formula  system  functional  remark  result
oxygen interstitial (O_i) in a-In-Ga-Zn-O with In:Ga:Zn = 1:3:2  at a site where it rests at charge 0 as a peroxide ion, with O bonded to Ga at 1.94 Å, Ga at 2.12 Å, and O bonded to Zn at 2.02 Å, Ga at 2.16 Å, Zn at 2.19 Å  HSE06 (relaxed in HSE06)  a learned potential made the glass; not checked against measurements, and a related check on crystals missed; the RPA puts such levels lower in energy; one site in one model  (0/2-) transition level below the conduction band 1.74 eV
N on O's site in amorphous In-Ga oxide (In:Ga = 1:5)  mean over sites  HSE06 (relaxed in HSE06)  a learned potential made the glass; not checked against measurements, and a related check on crystals missed; the RPA puts such levels lower in energy  (+/-) transition level below the conduction band 1.23 eV